Simulation summary

At the PBEsol level, Hg8S7Se (space group P3m1) (remark: without LO-TO splitting) shows a top optical phonon of 282 cm⁻¹.

According to PBEsol, orthorhombic AgLiTe (space group Cmme, #67) (remark: without LO-TO splitting) has a top optical phonon of 340 cm⁻¹.

At the PBEsol level, Pb2AlNbO6 (space group Fm-3m) (+2.4% shear strain between [001] and [110]) (remark: without LO-TO splitting) shows a top optical phonon of 804 cm⁻¹.

According to rVV10, rhombohedral InGeSbSe₄ (space group R3m, #160) (remark: without LO-TO splitting) has a top optical phonon of 200 cm⁻¹.